r²SCAN run on CuZr3S6 in P31m finished: shear modulus = 32 GPa, modulus of elasticity = 80 GPa
r²SCAN run on Li2NbNi9Zn4Sb2 in No. 139 finished: shear modulus = 42 GPa, modulus of elasticity = 111 GPa
r²SCAN run on Ca8Au3Si12 in No. 38 finished: shear modulus = 47 GPa, modulus of elasticity = 114 GPa
r²SCAN run on brownmillerite-type Ca2Al2O5 finished: shear modulus = 85 GPa, modulus of elasticity = 217 GPa
r²SCAN+rVV10 run on Cu2HgSiTe3S in Cm finished: shear modulus = 24 GPa, modulus of elasticity = 64 GPa
r²SCAN run on Li2Nb3O6H in P-6m2 finished: shear modulus = 89 GPa, modulus of elasticity = 229 GPa
r²SCAN run on TmRhGa in No. 62 finished: shear modulus = 32 GPa, modulus of elasticity = 88 GPa
GGA-PBEsol run on Y13C62 in No. 2 finished: shear modulus = 73 GPa, modulus of elasticity = 181 GPa
r²SCAN run on CaMn2P2 in P-3m1 finished: shear modulus = 47 GPa, modulus of elasticity = 113 GPa
r²SCAN run on Co5Ge in No. 164 finished: shear modulus = 87 GPa, modulus of elasticity = 226 GPa
r²SCAN+U run on PbMn3(PO4)3 in Imma finished: shear modulus = 47 GPa, modulus of elasticity = 124 GPa
r²SCAN run on CsLaO2 in R-3m finished: shear modulus = 34 GPa, modulus of elasticity = 87 GPa
r²SCAN+D4 run on Al2Te3 in No. 14 finished: shear modulus = 9 GPa, modulus of elasticity = 24 GPa
r²SCAN run on TaWGaB2 in No. 59 finished: shear modulus = 171 GPa, modulus of elasticity = 423 GPa
r²SCAN run on BaRh2SiAs in No. 63 finished: shear modulus = 44 GPa, modulus of elasticity = 112 GPa
r²SCAN run on Ti3Al2Si4 in No. 44 finished: shear modulus = 102 GPa, modulus of elasticity = 242 GPa
r²SCAN run on Rb6Ta5V5O28 in No. 6 finished: shear modulus = 51 GPa, modulus of elasticity = 128 GPa
r²SCAN+rVV10 run on MoSeI in No. 216 finished: shear modulus = 38 GPa, modulus of elasticity = 93 GPa
r²SCAN run on rock-salt BaO in Fm-3m finished: shear modulus = 37 GPa, modulus of elasticity = 96 GPa [measured: shear modulus = 35.55 GPa (rock salt, single crystal, 298 K, Hill average from single-crystal constants, ultrasonic pulse)]
r²SCAN run on PtIn in No. 12 finished: shear modulus = 45 GPa, modulus of elasticity = 123 GPa
r²SCAN+rVV10 run on ordered Ge0.125Si0.875C in No. 156 finished: shear modulus = 196 GPa, modulus of elasticity = 455 GPa
r²SCAN run on Mg3NiNb2O9 in P321 finished: shear modulus = 79 GPa, modulus of elasticity = 205 GPa
r²SCAN+D4 run on AlIrTe4 in No. 10 finished: shear modulus = 26 GPa, modulus of elasticity = 68 GPa
r²SCAN+U+rVV10 run on Cu13O7 in No. 12 finished: shear modulus = 11 GPa, modulus of elasticity = 32 GPa
r²SCAN run on La2GeS in No. 141 finished: shear modulus = 41 GPa, modulus of elasticity = 101 GPa
r²SCAN run on ordered Mg0.3Zn0.7F2 in No. 65 finished: shear modulus = 42 GPa, modulus of elasticity = 112 GPa
r²SCAN run on KGd(CO3)2 in No. 26 finished: shear modulus = 30 GPa, modulus of elasticity = 77 GPa
r²SCAN run on Tb2Al2Si3 in No. 166 finished: shear modulus = 44 GPa, modulus of elasticity = 112 GPa
r²SCAN run on CaO2 in No. 15 finished: shear modulus = 47 GPa, modulus of elasticity = 123 GPa
r²SCAN run on CaTi3O7 in Pnma finished: shear modulus = 40 GPa, modulus of elasticity = 94 GPa
r²SCAN+rVV10 run on LiZn2InSeS3 in No. 10 finished: shear modulus = 18 GPa, modulus of elasticity = 48 GPa
r²SCAN+rVV10 run on Tl2SnAs2O6 in P-3m1 finished: shear modulus = 21 GPa, modulus of elasticity = 54 GPa